Computed values

bare (10-10) surface of AlN, etch step SF6(g) → 3 F (each on 1 Al) + SF3 (on 1 N) (SF6 breaking its S-F bond), cell area 0.93 nm² by r²SCAN+rVV10 => fluorine–sulfur separation in the transition state for the bond that breaks 1.72 Å, lower bound on the imaginary frequency of the transition state 531 1/cm